Simulation summary

PBEsol predicts that HfZrO4 (space group P21) has a min. O–1NN distance of 2.034 Å and a distance from O to its farthest first-shell neighbor of 2.242 Å. PBE+D3(BJ) predicts that ice VIII (water) (space group I41/amd) (under biaxial strain of +1% in the (001) plane) (remark: doubtful) has a min. O–1NN distance of 0.990 Å and a distance from O to its farthest first-shell neighbor of 0.990 Å. r2SCAN predicts that HfTi2VO8 (space group Pm) (remark: doubtful) has a min. O–1NN distance of 1.798 Å. r2SCAN predicts that LaScSi2O7 (space group C2) has a min. O–1NN distance of 1.615 Å and a distance from O to its farthest first-shell neighbor of 1.671 Å. PBE predicts that SnSiO4 (space group P21) has a min. O–1NN distance of 1.631 Å and a distance from O to its farthest first-shell neighbor of 2.002 Å. PBEsol gives GaAlO3 (space group Cm) a min. O–1NN distance of 1.781 Å and a distance from O to its farthest first-shell neighbor of 2.082 Å. PBE predicts that WMoO6 (space group P4mm) (under biaxial strain of +1.5% in the (001) plane) (remark: doubtful) has a min. O–1NN distance of 1.720 Å. PBE predicts that clinopyroxene magnesium metagermanate (space group C2/c) (+4.5% [001] uniaxial strain) (remark: doubtful) has a min. O–1NN distance of 1.733 Å.